Simulation summary

Task: estimate the DD-RSH-CAM result for an aluminum dopant on a zinc site (AlZn) in zinc telluride.
Answer: Al–Te nearest-neighbour bond length for charge +1 2.61 Å, Al off-site displacement, q = +1 0.00 Å, Al–Te nearest-neighbour bond length for charge -1 2.76 Å and Al off-site displacement, q = -1 1.98 Å